scalar-relativistic r²SCAN run on pair of neutral He and Hg atoms in vacuum, lowest electronic state found finished: highest occupied orbital energy (0.8 Å apart) = -3.77 eV, highest occupied orbital energy (0.9 Å apart) = -3.78 eV, highest occupied orbital energy (1 Å apart) = -3.88 eV, highest occupied orbital energy (1.1 Å apart) = -4.09 eV, highest occupied orbital energy (1.2 Å apart) = -4.39 eV, highest occupied orbital energy (1.3 Å apart) = -4.73 eV
scalar-relativistic r²SCAN run on an isolated pair of neutral Ru and W atoms, lowest electronic state found finished: highest occupied orbital energy (1.4 Å apart) = -3.70 eV, highest occupied orbital energy (1.5 Å apart) = -3.72 eV, highest occupied orbital energy (1.6 Å apart) = -3.75 eV, highest occupied orbital energy (1.8 Å apart) = -2.88 eV, highest occupied orbital energy (2 Å apart) = -3.18 eV
scalar-relativistic r²SCAN run on pair of neutral He and Ag atoms in vacuum, lowest electronic state found finished: highest occupied orbital energy (0.7 Å apart) = -3.60 eV, highest occupied orbital energy (0.8 Å apart) = -3.68 eV, highest occupied orbital energy (0.9 Å apart) = -3.75 eV, highest occupied orbital energy (1 Å apart) = -3.82 eV, highest occupied orbital energy (1.1 Å apart) = -3.88 eV, highest occupied orbital energy (1.2 Å apart) = -3.93 eV
scalar-relativistic r²SCAN run on pair of neutral Sc and Pb atoms in vacuum, lowest electronic state found finished: highest occupied orbital energy (0.7 Å apart) = -3.23 eV, highest occupied orbital energy (0.8 Å apart) = -3.40 eV, highest occupied orbital energy (0.9 Å apart) = -3.60 eV, highest occupied orbital energy (1 Å apart) = -3.71 eV, highest occupied orbital energy (1.1 Å apart) = -3.63 eV, highest occupied orbital energy (1.2 Å apart) = -4.08 eV
scalar-relativistic r²SCAN run on an isolated pair of neutral Zn and Ba atoms, lowest electronic state found finished: highest occupied orbital energy (2.2 Å apart) = -2.52 eV, highest occupied orbital energy (2.4 Å apart) = -2.34 eV, highest occupied orbital energy (2.6 Å apart) = -2.91 eV, highest occupied orbital energy (2.8 Å apart) = -2.90 eV, highest occupied orbital energy (3 Å apart) = -2.75 eV, highest occupied orbital energy (3.25 Å apart) = -2.59 eV
scalar-relativistic r²SCAN run on pair of neutral Na and In atoms in vacuum, lowest electronic state found finished: highest occupied orbital energy (0.2 Å apart) = -7.62 eV, highest occupied orbital energy (0.25 Å apart) = -7.58 eV, highest occupied orbital energy (0.3 Å apart) = -7.41 eV, highest occupied orbital energy (0.35 Å apart) = -6.75 eV, highest occupied orbital energy (0.4 Å apart) = -5.94 eV, highest occupied orbital energy (0.45 Å apart) = -5.66 eV
scalar-relativistic r²SCAN run on pair of neutral S and As atoms in vacuum, lowest electronic state found finished: highest occupied orbital energy (1.8 Å apart) = -4.28 eV, highest occupied orbital energy (2 Å apart) = -4.81 eV
scalar-relativistic r²SCAN run on pair of neutral Zr and Sn atoms in vacuum, lowest electronic state found finished: highest occupied orbital energy (0.7 Å apart) = -4.29 eV, highest occupied orbital energy (0.8 Å apart) = -4.23 eV, highest occupied orbital energy (0.9 Å apart) = -4.26 eV, highest occupied orbital energy (1 Å apart) = -4.26 eV, highest occupied orbital energy (1.1 Å apart) = -4.24 eV, highest occupied orbital energy (1.2 Å apart) = -4.24 eV
scalar-relativistic r²SCAN run on pair of neutral Ge and I atoms in vacuum, lowest electronic state found finished: highest occupied orbital energy (2.2 Å apart) = -3.95 eV
scalar-relativistic r²SCAN run on pair of neutral Be and S atoms in vacuum, lowest electronic state found finished: highest occupied orbital energy (0.07 Å apart) = -1.88 eV, highest occupied orbital energy (0.1 Å apart) = -2.31 eV, highest occupied orbital energy (0.125 Å apart) = -2.60 eV, highest occupied orbital energy (0.15 Å apart) = -2.55 eV, highest occupied orbital energy (0.2 Å apart) = -3.28 eV, highest occupied orbital energy (0.25 Å apart) = -8.05 eV
scalar-relativistic r²SCAN run on pair of neutral Ne and S atoms in vacuum, lowest electronic state found finished: highest occupied orbital energy (2.4 Å apart) = -6.24 eV, highest occupied orbital energy (2.6 Å apart) = -6.30 eV, highest occupied orbital energy (2.8 Å apart) = -6.34 eV
scalar-relativistic r²SCAN run on pair of neutral S and Mo atoms in vacuum, lowest electronic state found finished: highest occupied orbital energy (0.2 Å apart) = -5.31 eV, highest occupied orbital energy (0.25 Å apart) = -5.27 eV, highest occupied orbital energy (0.3 Å apart) = -5.07 eV, highest occupied orbital energy (0.35 Å apart) = -4.61 eV, highest occupied orbital energy (0.4 Å apart) = -3.87 eV, highest occupied orbital energy (0.45 Å apart) = -3.84 eV
scalar-relativistic r²SCAN run on an isolated pair of neutral Ni and Cs atoms, lowest electronic state found finished: highest occupied orbital energy (0.3 Å apart) = -3.75 eV, highest occupied orbital energy (0.35 Å apart) = -4.42 eV, highest occupied orbital energy (0.4 Å apart) = -2.97 eV, highest occupied orbital energy (0.45 Å apart) = -1.54 eV, highest occupied orbital energy (0.5 Å apart) = -3.07 eV, highest occupied orbital energy (0.6 Å apart) = -2.98 eV
scalar-relativistic r²SCAN run on an isolated pair of neutral B and Re atoms, lowest electronic state found finished: highest occupied orbital energy (0.5 Å apart) = -3.80 eV, highest occupied orbital energy (0.6 Å apart) = -3.34 eV, highest occupied orbital energy (0.7 Å apart) = -3.13 eV, highest occupied orbital energy (0.8 Å apart) = -3.06 eV, highest occupied orbital energy (0.9 Å apart) = -3.98 eV, highest occupied orbital energy (1 Å apart) = -3.77 eV
scalar-relativistic r²SCAN run on pair of neutral N and Ru atoms in vacuum, lowest electronic state found finished: highest occupied orbital energy (1 Å apart) = -3.75 eV, highest occupied orbital energy (1.1 Å apart) = -4.01 eV, highest occupied orbital energy (1.2 Å apart) = -4.28 eV, highest occupied orbital energy (1.3 Å apart) = -4.52 eV, highest occupied orbital energy (1.4 Å apart) = -4.72 eV
scalar-relativistic r²SCAN run on pair of neutral S and Ge atoms in vacuum, lowest electronic state found finished: highest occupied orbital energy (1.8 Å apart) = -6.92 eV
scalar-relativistic r²SCAN run on pair of neutral H and Cd atoms in vacuum, lowest electronic state found finished: highest occupied orbital energy (0.6 Å apart) = -3.33 eV, highest occupied orbital energy (0.7 Å apart) = -3.41 eV, highest occupied orbital energy (0.8 Å apart) = -3.52 eV, highest occupied orbital energy (0.9 Å apart) = -3.66 eV, highest occupied orbital energy (1 Å apart) = -3.81 eV, highest occupied orbital energy (1.1 Å apart) = -3.97 eV
scalar-relativistic r²SCAN run on isolated neutral Cs–Cs diatomic system, lowest electronic state found finished: highest occupied orbital energy (0.35 Å apart) = -4.63 eV, highest occupied orbital energy (0.4 Å apart) = -4.29 eV, highest occupied orbital energy (0.45 Å apart) = -5.77 eV, highest occupied orbital energy (0.5 Å apart) = -8.15 eV, highest occupied orbital energy (0.6 Å apart) = -5.57 eV, highest occupied orbital energy (0.7 Å apart) = -4.41 eV
scalar-relativistic r²SCAN run on pair of neutral H and Se atoms in vacuum, lowest electronic state found finished: highest occupied orbital energy (0.6 Å apart) = -6.67 eV, highest occupied orbital energy (0.7 Å apart) = -6.49 eV, highest occupied orbital energy (0.8 Å apart) = -6.37 eV, highest occupied orbital energy (0.9 Å apart) = -6.29 eV, highest occupied orbital energy (1 Å apart) = -6.23 eV, highest occupied orbital energy (1.1 Å apart) = -6.18 eV
scalar-relativistic r²SCAN run on an isolated pair of neutral Mg and Mo atoms, lowest electronic state found finished: highest occupied orbital energy (0.5 Å apart) = -4.61 eV, highest occupied orbital energy (0.6 Å apart) = -4.96 eV, highest occupied orbital energy (0.7 Å apart) = -4.63 eV, highest occupied orbital energy (0.8 Å apart) = -3.61 eV, highest occupied orbital energy (0.9 Å apart) = -3.79 eV, highest occupied orbital energy (1 Å apart) = -3.77 eV
scalar-relativistic r²SCAN run on an isolated pair of neutral Ga and Pt atoms, lowest electronic state found finished: highest occupied orbital energy (0.35 Å apart) = -3.63 eV, highest occupied orbital energy (0.4 Å apart) = -3.79 eV, highest occupied orbital energy (0.45 Å apart) = -3.83 eV, highest occupied orbital energy (0.5 Å apart) = -3.29 eV, highest occupied orbital energy (0.6 Å apart) = -3.05 eV, highest occupied orbital energy (0.7 Å apart) = -3.41 eV
scalar-relativistic r²SCAN run on an isolated pair of neutral O and I atoms, lowest electronic state found finished: highest occupied orbital energy (1.1 Å apart) = -4.49 eV, highest occupied orbital energy (1.2 Å apart) = -4.61 eV, highest occupied orbital energy (1.3 Å apart) = -4.80 eV, highest occupied orbital energy (1.4 Å apart) = -5.02 eV, highest occupied orbital energy (1.5 Å apart) = -5.25 eV, highest occupied orbital energy (1.6 Å apart) = -5.48 eV
scalar-relativistic r²SCAN run on pair of neutral Li and I atoms in vacuum, lowest electronic state found finished: highest occupied orbital energy (0.35 Å apart) = -3.98 eV, highest occupied orbital energy (0.4 Å apart) = -2.88 eV, highest occupied orbital energy (0.45 Å apart) = -1.96 eV, highest occupied orbital energy (0.5 Å apart) = -3.30 eV, highest occupied orbital energy (0.6 Å apart) = -5.23 eV, highest occupied orbital energy (0.7 Å apart) = -5.40 eV
scalar-relativistic r²SCAN run on an isolated pair of neutral Ne and Tc atoms, lowest electronic state found finished: highest occupied orbital energy (0.5 Å apart) = -4.61 eV, highest occupied orbital energy (0.6 Å apart) = -4.25 eV, highest occupied orbital energy (0.7 Å apart) = -3.99 eV, highest occupied orbital energy (0.8 Å apart) = -3.74 eV, highest occupied orbital energy (0.9 Å apart) = -3.48 eV, highest occupied orbital energy (1 Å apart) = -3.51 eV
scalar-relativistic r²SCAN run on pair of neutral Se and Ta atoms in vacuum, lowest electronic state found finished: highest occupied orbital energy (1.4 Å apart) = -4.39 eV, highest occupied orbital energy (1.5 Å apart) = -4.26 eV, highest occupied orbital energy (1.6 Å apart) = -4.12 eV, highest occupied orbital energy (1.8 Å apart) = -4.16 eV, highest occupied orbital energy (2 Å apart) = -4.39 eV
scalar-relativistic r²SCAN run on pair of neutral Ar and Ru atoms in vacuum, lowest electronic state found finished: highest occupied orbital energy (2 Å apart) = -3.75 eV, highest occupied orbital energy (2.2 Å apart) = -3.91 eV, highest occupied orbital energy (2.4 Å apart) = -4.17 eV, highest occupied orbital energy (2.6 Å apart) = -4.22 eV, highest occupied orbital energy (2.8 Å apart) = -4.20 eV, highest occupied orbital energy (3 Å apart) = -4.21 eV
scalar-relativistic r²SCAN run on an isolated pair of neutral Cl and Br atoms, lowest electronic state found finished: highest occupied orbital energy (1.8 Å apart) = -6.52 eV, highest occupied orbital energy (2 Å apart) = -7.04 eV
scalar-relativistic r²SCAN run on an isolated pair of neutral Fe and Tl atoms, lowest electronic state found finished: highest occupied orbital energy (0.8 Å apart) = -4.60 eV, highest occupied orbital energy (0.9 Å apart) = -4.59 eV, highest occupied orbital energy (1 Å apart) = -5.20 eV, highest occupied orbital energy (1.1 Å apart) = -5.30 eV, highest occupied orbital energy (1.2 Å apart) = -5.09 eV, highest occupied orbital energy (1.3 Å apart) = -4.32 eV
scalar-relativistic r²SCAN run on an isolated pair of neutral He and Xe atoms, lowest electronic state found finished: highest occupied orbital energy (1.4 Å apart) = -4.42 eV, highest occupied orbital energy (1.5 Å apart) = -5.06 eV, highest occupied orbital energy (1.6 Å apart) = -5.68 eV, highest occupied orbital energy (1.8 Å apart) = -6.71 eV, highest occupied orbital energy (2 Å apart) = -7.44 eV, highest occupied orbital energy (2.2 Å apart) = -7.91 eV
scalar-relativistic r²SCAN run on pair of neutral Ar and Sn atoms in vacuum, lowest electronic state found finished: highest occupied orbital energy (0.6 Å apart) = -3.06 eV, highest occupied orbital energy (0.7 Å apart) = -3.54 eV, highest occupied orbital energy (0.8 Å apart) = -3.60 eV, highest occupied orbital energy (0.9 Å apart) = -3.69 eV, highest occupied orbital energy (1 Å apart) = -3.76 eV, highest occupied orbital energy (1.1 Å apart) = -3.77 eV
scalar-relativistic r²SCAN run on pair of neutral K and Cd atoms in vacuum, lowest electronic state found finished: highest occupied orbital energy (1.2 Å apart) = -2.79 eV, highest occupied orbital energy (1.3 Å apart) = -2.72 eV, highest occupied orbital energy (1.4 Å apart) = -2.63 eV, highest occupied orbital energy (1.5 Å apart) = -2.53 eV, highest occupied orbital energy (1.6 Å apart) = -2.44 eV, highest occupied orbital energy (1.8 Å apart) = -2.27 eV
scalar-relativistic r²SCAN run on pair of neutral Rb and Os atoms in vacuum, lowest electronic state found finished: highest occupied orbital energy (1.4 Å apart) = -4.48 eV, highest occupied orbital energy (1.5 Å apart) = -4.50 eV, highest occupied orbital energy (1.6 Å apart) = -4.35 eV, highest occupied orbital energy (1.8 Å apart) = -3.64 eV, highest occupied orbital energy (2 Å apart) = -3.26 eV, highest occupied orbital energy (2.2 Å apart) = -3.92 eV